Calculated properties

According to r2SCAN, Al dopant on the Ge lattice site at the Shockley partial with 90° between its line and Burgers vector in germanium [Fd3̄m, #227] (Burgers vector 1/6⟨112⟩, line along ⟨110⟩, glide plane (111), core structure: glide set, with the single-period reconstruction, one defect per 16.1 Å of line) has an Al nearest-neighbour distance at the dislocation core (q = -1) of 2.47 Å, a net atomic charge of Al at the dislocation core from Löwdin population analysis, charge state -1 of 0.15 e, a separation between the most favourable binding site and the centre of the dislocation core in charge state -1 of 3.5 Å and a ΔV/V (Voronoi) of its most favorable site in the clean core (q = -1) of 7.0 %.